Computed values

Sc17Ir6AsO36 [P1] / r2SCANh / mean atomic volume: 11.7 Å3/atom
barium zinc silicide (Ba4ZnSi3) [Amm2] / DFT (r2SCAN) / formation energy from the elements: -0.43 eV atom⁻¹
titanium tin oxide (TiSnO4) [Cmmm] / hybrid DFT (HSE06) / theoretical band gap: 3.47 eV
Cu2CdGeTeS3 [Cm] / r2SCAN+rVV10 / mean atomic volume: 21.5 Å3/atom
barium silver telluride (BaAg2Te2) [Pnma] / HSE06 with spin-orbit coupling where it matters, averaged at 300 K, over all directions / average hole effective mass (HSE06): 0.44 m0
Sm2NiMnO6 [P21/c], neutral O vacancy, O-rich / DFT (r2SCAN) / formation enthalpy: 4.27 eV
MoGa31Sb24As8 [Cm] / r2SCAN+rVV10 (remark: the magnetic order is undecided) / net magnetization: 0.00 μB per atom
Ba3Sn2 [R-3], (0001) surface / DFT (r2SCAN) / γ_surf: 0.41 J m⁻²
barium gadolinium magnesium oxide (BaGd2MgO5) [Immm] / DFT (r2SCAN) / compression modulus: 133 GPa
Sr5Ag2 intermetallic [C2/c] / DFT (r2SCAN) / formation energy from the elements: -0.17 eV atom⁻¹
MgIn2S4 [P4122] / r2SCAN+rVV10 / formation energy from the elements: -1.06 eV atom⁻¹
Ga2AsSe [P4/mmm] / DFT-PBEsol / mean atomic volume: 19.1 Å3/atom
hafnium zirconium nitride (Hf3Zr2N4) [C2/m], (31-2) slab / RPBE / E_ads(H) from RPBE: -0.438 eV
Cu6Sn5 [C2/c], (21-1) surface / DFT (r2SCAN) / workfunction: 4.54 eV
Pt2PdSi [Pnma] / DFT (r2SCAN) / compression modulus: 207 GPa
Sr2GdTaO6 (strontium gadolinium tantalate) [P2_1/c], (11-1) slab / DFT (r2SCAN) / γ_surf: 1.17 J m⁻²